[rev-vdW-DF2//r2SCAN+rVV10] otherwise clean InAs(111)B-2×2, reaction CH3* → CH3(g) (desorption of a radical) at a surface As adatom, an adjacent As free of adsorbates, cell area 1.92 nm² (remark: not checked against measurements): E_desorption = 1.02 eV
[rev-vdW-DF2//r2SCAN+rVV10] otherwise H-passivated C(110) diamond surface, reaction Cl* → Cl(g) (desorption of a radical) at a surface C atom, with an H-terminated C neighbour, 1.07 nm² supercell (remark: not checked against measurements): E_desorption = 3.27 eV
[HSE06-D3(BJ)//r2SCAN+rVV10] otherwise bare GaP(110), reaction CH3* → CH3(g) (desorption of a radical) at a surface Ga atom, an adjacent P free of adsorbates, cell area 1.25 nm² (remark: not checked against measurements): E_desorption = 1.33 eV
[rev-vdW-DF2//r2SCAN+rVV10] otherwise bare GaSb(110), reaction C2H5* → C2H5(g) (desorption of a radical) at a surface Ga atom, an adjacent Sb free of adsorbates, cell area 1.58 nm² (remark: not checked against measurements): E_desorption = 1.47 eV
[r2SCAN+rVV10] otherwise H-passivated C(110) diamond surface, reaction NH2* → NH2(g) (desorption of a radical) at a surface C atom, with an H-terminated C neighbour, 1.07 nm² supercell (remark: not checked against measurements): E_desorption = 3.00 eV